When the (100) surface of AuAg5Zn6 (C2/m) (20.3 Å film) is calculated with HSE, the calculated band gap is 0.00 eV.